* Ag5Al2Zn (Pbam, no. 55): DFT-r2SCAN unscreened Drude plasma energy 7.31 eV, minimum unscreened plasma energy over polarizations 6.56 eV, lowest volume plasmon energy Ep 10.30 eV, plasmonic FOM (−Re ε/Im ε) at 633 nm 0.61, total solar absorptance of an opaque surface 26 %, T_lum (film thickness 10 nm) 19 %